Simulation summary

- Ba2AlSb in Amm2: DFT (PBE) lattice constant a 4.573 Å, lattice constant b 5.246 Å, lattice constant c 12.64 Å, density 4.635 g/cm³, mean distance to the nearest neighbour 3.235 Å, shortest distance between two atoms 2.879 Å
- IrPdSi2 in Pmn21: DFT (PBE) (remark: doubtful: it includes the strain energy of another functional's geometry) formation energy -0.6 eV/atom
- diamond (C), (110) surface plane, H-terminated 5.0 Å slab: PBE+D3(BJ) theoretical band gap 2.3 eV; vs measured: bulk C (diamond, Fd-3m): band gap = 5.48 eV (298 K)
- TiAu3(100) surface in I4/mmm, film thickness 4.3 Å: DFT (PBEsol) (remark: doubtful: it includes the strain energy of another functional's geometry) surface energy 1.7 J/m2
- Ga3TeSeS, atomically thin sheet: DFT (PBEsol) ionization energy 5.7 eV
- zinc-blende GaP in F-43m, neutral P vacancy, 32-atom cell, Ga-rich: SevenNet-l3i5+D3(BJ) (machine-learned potential) formation energy 1.9 eV
- fcc Ti(001) surface, film thickness 4.1 Å: DFT (PBE) density of states within about 0.2 eV of the Fermi level 1.392 states/eV per atom
- ordered Hg0.8Zn0.2Te in Imm2: Stillinger-Weber (force field) volume 33 Å³/atom
- SrHg, thin (110)-oriented layer, thickness ~8 Å, Ba replacing the outermost Sr atoms: PBE+D3(BJ) work function 2.5 eV
- CuAu-ordered In0.5Ga0.5Sb in P-4m2: DFT-LDA highest zone-centre vibration of the computed cell 203.6 cm⁻¹, energy of mixing from InSb and GaSb in the F-43m structure 16.28 meV/atom
- NiO in Fm-3m, (110) surface, 4.3 Å film: optB86b-vdW (remark: doubtful: it includes the strain energy of another functional's geometry) surface energy 1.1 J/m2
- Pb4S2SeTe in R3m: DFT (PBE) lattice constant a 4.381 Å, lattice constant c 42.97 Å